First-principles data

compound & system & functional & eQV_zz/h (⁶⁷Zn) [MHz] & asymmetry parameter of the electric-field-gradient (EFG) tensor & spin density integrated over the atom's Voronoi cell [electrons] & s-orbital spin population in the atom's PAW sphere [electrons] & l = 1 component of the spin population in the atom's PAW sphere [electrons] & integrated d spin density inside the atomic PAW sphere [electrons] \\
\hline
wurtzite zinc(II) oxide & N–vacancy complex (NO–VO), charge +2, spin 1/2, about Cs symmetry, nucleus: Zn with 1 N at 1.88 Å and 2 O at 1.89 Å, 1.88 Å from the atom with the most spin & HSE & 67.8 & 0.23 & 0.011 & -0.009 & -0.009 & 0.030 \\